{"formula": "silicon", "sg": "Fd3̄m", "case": "In substituting for Si at the interstitial-type Frank partial, Burgers vector 1/3⟨111⟩, line along ⟨110⟩, fault plane (111), core structure: 5/7 ring, with every atom fourfold, one defect per 15.4 Å of line", "xc": "DFT (r2SCAN)", "distance from In to its nearest atom (at the core, charge -1) [Å]": 2.56, "Löwdin charge of In (at the core, charge -1) [e]": -0.05, "distance of its best site from the core's centre (charge -1) [Å]": 3.6, "excess Voronoi volume of its best site in the clean core (charge -1) [%]": 10.2}